BaScSiF (space group #129), (100) plane strained biaxially by -0.75%; MACE-MPA-0 (machine-learned potential); ΔE vs. the undeformed cell 0.673 meV per atom; mean in-plane normal stress in the tension-positive convention -0.572 GPa